Computed values

NaTl2YCl6 [P21/c] / r2SCAN+rVV10 / formation energy -2.03 eV per atom
C12H11BrO2 [P21] / r2SCAN+rVV10 / formation energy -0.15 eV per atom
MgSnP14 [Pnma] / r2SCAN / formation energy -0.14 eV per atom
NaYCr2O8 [I-4m2] / r2SCAN / formation energy -2.40 eV per atom
CePdBi [F-43m] / r2SCAN+rVV10 / formation energy -1.00 eV per atom
MgAg2ZnIn [P3m1] / r2SCAN / formation energy -0.09 eV per atom
Ti12ZnIn3 [P4/mmm] / r2SCAN / formation energy -0.17 eV per atom
Zn2Sn2Sb3As [C2] / r2SCAN+rVV10 / formation energy -0.11 eV per atom
C12H16FeN2O8 [P-1] / r2SCAN+rVV10 / formation energy -0.55 eV per atom
ScSnF7 [P21/c] / r2SCAN / formation energy -3.38 eV per atom
Rh2CuZn3 [P4/mmm] / r2SCAN / formation energy -0.36 eV per atom
NiPdPtSn [P4/nmm] / r2SCAN / formation energy -0.31 eV per atom
RbAgScBr6 [P312] / r2SCAN+rVV10 / formation energy -1.36 eV per atom
Ce(CN2)F [Cmcm] / r2SCAN / formation energy -1.84 eV per atom
Cu3Zn3(AsO4)4 [P21/c] / r2SCAN / formation energy -1.29 eV per atom
C20H15ClN2O [P-1] / r2SCAN+rVV10 / formation energy -0.10 eV per atom
AgTiMoO6 [P1] / r2SCAN / formation energy -2.01 eV per atom
LiTlReCl6 [P-31c] / r2SCAN+rVV10 / formation energy -1.26 eV per atom
CrMnZn [Imm2] / r2SCAN / formation energy -0.08 eV per atom
Zr2CoPt [Amm2] / r2SCAN / formation energy -0.69 eV per atom
W8Mn [I4/mmm] / r2SCAN / formation energy 0.08 eV per atom
CsNpCl6 [R-3m] / r2SCAN+rVV10 / formation energy -2.03 eV per atom
YSc2Hf3N6 [C2/m] / r2SCAN / formation energy -2.05 eV per atom
Er2Fe17C3 [R-3m] / r2SCAN / formation energy -0.07 eV per atom
Sc(SO4)Cl [P4/nmm] / r2SCAN / formation energy -2.27 eV per atom
KCu2VSe4 [Ama2] / r2SCAN / formation energy -0.82 eV per atom
Tl3Cd2PaSe6 [C2/m] / r2SCAN+rVV10 / formation energy -0.88 eV per atom
Na3NdPm2S6 [C2/m] / r2SCAN / formation energy -2.09 eV per atom
Cs2AgGaF6 [Fm-3m] / r2SCAN / formation energy -2.70 eV per atom
Fr2SCl6 [Fm-3m] / r2SCAN+rVV10 / formation energy -1.28 eV per atom
Ca2Rh3Si5 [C2/c] / r2SCAN / formation energy -0.84 eV per atom
Sc2FeCo5B2 [P4/mbm] / r2SCAN / formation energy -0.41 eV per atom